Simulation summary

compound; space group; system; theory; remark; result
monoclinic MgV₂O₆(001)/rhombohedral FeBO₃(10-14) junction; -; -; r²SCAN+rVV10 with HSE06 band edges; -; "valence offset (film less substrate) -0.465 eV; conduction offset (film less substrate) -0.216 eV"
BaCu₂O₂; I4₁/amd; (100)-oriented surface; r2SCAN; -; ionization energy 3.41 eV
Pd on BAs(001); -; -; r2SCAN; -; interface energy -0.374 J/m²
monolayer ScOBr stacked on monolayer MoₓW₁₋ₓS₂ (x = 0.25); -; -; r²SCAN+rVV10 with HSE06 band edges; -; electron barrier from the lower sheet into the upper 0.635 eV
ScTiAs; P4/nmm; -; r2SCAN; -; "shear modulus 69 GPa; Young's modulus 172 GPa"
Sr₂PdSn₆; Cmce; -; r2SCAN; -; volume 28.6 Å³/atom
face-centered cubic Ag(111)/hexagonal GaN(11-20) junction; -; -; r²SCAN+rVV10; this method failed a lab check: work of separation; work of separation 1.28 J/m²
tetragonal Bi₂O₂Se(103)/trigonal Ge₂Sb₂Te₅(0001) junction; -; -; r²SCAN+rVV10 with HSE06 band edges; -; "valence offset (film less substrate) -0.806 eV; conduction offset (film less substrate) -0.190 eV"
hexagonal YCu₅(0001) on a rhombohedral BaSnF₆(11-20) substrate; -; -; r²SCAN+rVV10 with HSE06 band edges; this method failed a lab check: a barrier's change between two metals on one substrate; "electron barrier 0.433 eV; hole barrier 7.32 eV"
rhombohedral KLuS₂(10-14)/cubic Si(100) junction, coincidence cell 3; -; -; r²SCAN+rVV10 with HSE06 band edges; -; "valence offset (film less substrate) -1.37 eV; conduction offset (film less substrate) 0.795 eV"
CdGa₂SnAs₄; I-4; -; r2SCAN; -; net magnetic moment 0.00 μB/atom
rhombohedral RbIO₃(11-20)/cubic Si(110) junction; -; -; r²SCAN+rVV10; -; "work of separation 2.09 J/m²; shortest distance across 1.61 Å; interface dipole -0.244 eV"
cubic TiN(100)/hexagonal SrCuAs(10-10) junction; -; -; r²SCAN+rVV10; this method failed a lab check: work of separation; work of separation 0.987 J/m²
monolayer ZrS₂ stacked on monolayer MoSe₂; -; -; r²SCAN+rVV10 with HSE06 band edges; -; electron barrier from the lower sheet into the upper -1.13 eV
InP/In0.625Al0.375As0.5P0.5 on InP(110); -; -; HSE06 + spin-orbit coupling; -; "electron barrier from the first layer into the second 0.224 eV; hole barrier from the first layer into the second -0.0795 eV; calculated first layer's gap 1.38 eV; calculated second layer's gap 1.53 eV"
junction between AlₓGa₁₋ₓN (x = 0.9375) and GaN, pseudomorphic on Al₀.₆₈₇₅Ga₀.₃₁₂₅N(0001); -; -; HSE06 + spin-orbit coupling; this method failed a lab check: barrier for holes; hole barrier from the first layer into the second -0.732 eV
cubic BaS(100)/tetragonal BaS₃(001) junction; -; -; r²SCAN+rVV10; -; "work of separation 0.291 J/m²; shortest distance across 3.24 Å; interface dipole -0.423 eV"
monolayer PtSeS stacked on monolayer GaSe; -; -; r²SCAN+rVV10 with HSE06 band edges; -; electron barrier from the lower sheet into the upper -1.18 eV
cubic HfW₂(100)/monoclinic AlGa₃N₄(010) [wurtzite (11-20)] junction; -; -; r²SCAN+rVV10; -; "shortest distance across 2.03 Å; interface dipole -0.362 eV"
cubic BaF₂(111)/orthorhombic GeSe(001) junction; -; -; r²SCAN+rVV10; -; "work of separation 0.179 J/m²; shortest distance across 2.81 Å; interface dipole -0.105 eV"
MoCl₃ homobilayer; -; -; r²SCAN+rVV10; -; "work of separation 0.219 J/m²; shear stiffness 11.4 GPa/nm; gap between the layers' outermost nuclei 2.66 Å"
tetragonal BiOI(001)/cubic SrF₂(110) junction; -; -; r²SCAN+rVV10; -; "work of separation 0.229 J/m²; shortest distance across 3.46 Å; interface dipole 0.159 eV"
hexagonal Yb₃Si₅(10-10)/orthorhombic LaAsTe(101) junction; -; -; r²SCAN+rVV10; this method failed a lab check: work of separation; work of separation 1.27 J/m²
zinc-blende ZnTe(110)/tetragonal Ba₂CaWO₆(112) junction; -; -; r²SCAN+rVV10 with HSE06 band edges; -; "valence offset (film less substrate) 2.63 eV; conduction offset (film less substrate) 0.414 eV"
orthorhombic ZrGeTe₄(010)/cubic Si(110) junction; -; -; r²SCAN+rVV10; -; "work of separation 0.855 J/m²; shortest distance across 2.65 Å; interface dipole -0.736 eV"
TiMo₇; P4/mmm; (211)-oriented surface; r2SCAN; -; surface energy 3.33 J/m2
rhombohedral ZnPdF₆(0001)/rhombohedral IrF₃(0001) junction, coincidence cell 2; -; -; r²SCAN+rVV10; -; shortest distance across 1.97 Å
monolayer MgBr₂ stacked on monolayer MoSi₂N₄; -; -; r²SCAN+rVV10; -; "binding energy 14.0 meV/Å²; spacing 3.41 Å; interface dipole 0.00589 eV"
film of Au(001) on Nb₂O₅(111); -; -; r²SCAN+rVV10 with HSE06 band edges; -; electron barrier 0.807 eV
perovskite GdScO₃(100)/cubic GaP(110) junction; -; -; r²SCAN+rVV10; -; "work of separation 1.42 J/m²; shortest distance across 1.92 Å; interface dipole -1.22 eV"
fcc Cu(100)/tetragonal ZnGa₂S₄(100) junction; -; -; r²SCAN+rVV10; this method failed a lab check: work of separation; work of separation 1.32 J/m²
wurtzite-derived orthorhombic zinc tin nitride; Pna2₁; carriers: electrons; HSE06; -; "electron mass in HSE06, in the lightest direction 0.12 mₑ; electron mass in HSE06, in the heaviest direction 0.14 mₑ; assured density-of-states mass of the electrons in HSE06 0.12 mₑ; complexity factor of the electrons in HSE06 0.9; assured complexity factor of the electrons in HSE06 0.9; least vertical distance from the electrons' band to the next, near its edge, in HSE06 2.73 eV"